First-principles data

compound	symmetry	case	theory	remark	result
ordered BiSbTe1.5Se1.5	-	two-dimensional structure	GGA-PBE	-	ionization energy 5.32 eV
Re3WS6Se2	P3m1	-	GGA-PBE	doubtful: it includes the strain energy of another functional's geometry	enthalpy of mixing ΔH_mix from the P3m1 end members W2S3Se and Re2S3Se 7.626 meV/atom
La3ScIn2 (10-10) surface	P-3m1	4.8 Å film	GGA-PBE	-	E_vac − EF 3.03 eV
Nb2VSi6 (001) surface	C222	13.0 Å film	r2SCAN meta-GGA	-	density of states within about 0.2 eV of the Fermi energy 0.649 states/eV per atom
Ta3Nb2VN6	P3	-	GGA-PBE	-	density of states within about 0.4 eV of the Fermi energy 0.161 states/eV per atom
LaMnSi (100) surface	P4/nmm	8.0 Å film	AM05	-	net spin moment 0.34 Bohr magnetons per atom
pyrite-type ZnSe2 (110) surface	-	4.5 Å film	GGA-PBE	-	electron affinity (EA) 4.28 eV
NbWS4	Cm	two-dimensional structure, 2 layers	r²SCAN+rVV10	-	density of states within about 0.2 eV of the Fermi energy 0.406 states/eV per atom